DFT results

Q: What does r²SCAN+rVV10 give for Na adatom on free-standing O-doped 1H-MoS2 monolayer (one upper-face S replaced by O) (where it lands from below) (remark: the spin state depends on the k-mesh)?
A: The Hirshfeld moment of Na is 0.00 μB and the net spin moment is 1 μB.

Task: estimate the r²SCAN+rVV10 result for one Na atom on free-standing pristine monolayer 1H-MoSe2 (where it lands) (remark: the spin state depends on the k-mesh).
Answer: Hirshfeld moment of Na 0.00 μB and net spin moment 1 μB

Q: What does r²SCAN+rVV10 give for one sodium atom on free-standing graphene with a six-atom hole (one ring) whose 6 rim atoms each carry one hydrogen atom (at the transition state for passing through) (remark: the spin state depends on the k-mesh)?
A: The Hirshfeld moment of Na is 0.00 μB and the net spin moment is 0 μB.

Q: What does r²SCAN+rVV10 give for one Na atom on free-standing monolayer 1T-TiS2 with two S vacancies, one in each face and as close as they can be (where it lands) (remark: the spin state depends on the k-mesh)?
A: The Hirshfeld moment of Na is 0.01 μB and the net spin moment is 4.99 μB.